BaLaCuSe3 in Pnma
functional: a search for surface states (r2SCAN)
remark: may differ on a face or cut of like energy
calculated extension of empty surface states into the gap from the conduction band edge: 0.00 eV
calculated energy by which filled surface states extend into the bandgap: 0.60 eV
calculated part of the energy gap E_g taken up by surface states: 0.60 eV

orthorhombic lanthanum iridium oxide (La3IrO7) in Cmcm, no. 63
functional: r²SCAN
elongation of the Wulff shape: 1.05
degree of flatness of the equilibrium particle shape: 1.06
fractional area of the dominant set of symmetry-equivalent faces on the Wulff polyhedron: 36 %
mean specific surface energy of the Wulff polyhedron: 1.03 J/m²
formation energy at a particle size of 5 nm: -2.738 eV/atom
degree of sphericity of the equilibrium crystal habit: 0.917

orthorhombic intermetallic TiCu2 in Cmcm, no. 63, compare: mixture
functional: RPBE
DFT-RPBE band gap energy E_g: 0.00 eV

orthorhombic barium gallium nitride (Ba2GaN) in Cmcm, no. 63, (021) facet
functional: r²SCAN
work function: 2.06 eV

monoclinic sodium gallium phosphide (NaGaP) in C2/m, no. 12
functional: r2SCAN+rVV10
volume per atom: 21.8 A^3/atom

CrVO4-type VFeO4, point defect Va_O⁰, μ_O at the O-rich limit
functional: r²SCAN
E_f: 4.14 eV

CaBiO2Cl in P21/m
functional: DD-r2SCANH with spin-orbit coupling
E_g^dir − E_g (DD-r2SCANH): 0.43 eV

tetragonal magnesium manganese telluride (Mg3MnTe4) in I-42m, no. 121
functional: r2SCAN+rVV10
total magnetic moment per atom: 0.00 Bohr magnetons per atom

Ba2InO3Br in P4/nmm
functional: r²SCAN
formation energy per atom: -2.50 eV/atom

trigonal cobalt tantalum oxide (Co4Ta2O9) in P-3c1, no. 165
functional: HSE
calculated E_g: 3.63 eV

orthorhombic zirconium iron nitride (Zr3FeN) in Cmcm, no. 63
functional: r²SCAN
maximum local moment m_max: 2.08 μ_B
spontaneous magnetization: 0.00 T
absolute value of the spin polarization at E_F: 0.00 %
energy by which FM order is favored over the best competing order: -72 meV per magnetic atom

CaNiIn4 in Pmma, (001) surface
functional: r²SCAN
r²SCAN adsorption energy E_ads of molecularly adsorbed NH3: -0.92 eV

NbMoB in Cmcm
functional: r²SCAN
K_0: 269 GPa

orthorhombic intermetallic MgPtIn in Pnma, no. 62, (101) facet
functional: r2SCAN+rVV10
surface formation energy: 1.21 J/m²

hexagonal intermetallic SrPd3Zn2 in P6/mmm, no. 191
functional: r²SCAN
density ρ: 8.16 g/cm3
energy relative to the most stable decomposition products: -35 meV atom⁻¹
cohesive energy (E_coh): 3.52 eV/atom
D(E_F): 0.27 per eV per atom

Ni8GeSi7 in P-1, interstitial Cl
functional: r²SCAN
remark: with the framework broken
E_b of one added Cl atom: -4.54 eV

monoclinic silver tin technetium selenide (Ag32Sn7TcSe32) in Cm, no. 8
functional: r2SCAN+rVV10
density ρ: 6.62 g/cm3
energy relative to the most stable decomposition products: 54 meV atom⁻¹
cohesive energy (E_coh): 3.22 eV/atom
D(E_F): 0.00 per eV per atom

orthorhombic intermetallic ZrNb2Tc in Immm, no. 71, (013) facet
functional: r²SCAN
surface formation energy: 2.43 J/m²

Mg2SnGeP4 in I-4
functional: r2SCAN+rVV10
total magnetic moment per atom: 0.00 Bohr magnetons per atom

NbPd2Te3 in P21/m, (10-1) surface
functional: r²SCAN
surface formation energy: 0.07 J/m²

Ca4OF6 in P42/nmc
functional: TASK
calculated smallest vertical gap minus fundamental gap at the TASK level: 0.00 eV

rhombohedral Tb2SeF4 in R-3m, no. 166
functional: the study of doping limits (r2SCAN, against HSE06's band edges)
n-type Fermi-level limit below E_C: 0.79 eV
p-type Fermi-level pinning energy above the valence-band maximum: 0.96 eV

rhombohedral ZnCN2 in R-3m, no. 166
functional: r2SCAN+rVV10
density ρ: 4.18 g/cm3
energy relative to the most stable decomposition products: 29 meV atom⁻¹
cohesive energy (E_coh): 4.88 eV/atom

LiCu2SbS4 in I-42m, (001) surface
functional: r²SCAN
surface formation energy: 0.41 J/m²